Formula  Space group  Theory  Principal EFG component V_zz at the Ir site [×10²¹ V/m²]  η of the EFG at Ir  Modulus of the iridium nuclear quadrupole coupling e²Qq/h [MHz]  Frequency of the uppermost Ir NQR line [MHz]
IrYNa2O6  P21/c, #14  r2SCAN meta-GGA  -6.35  0.97  125  71.8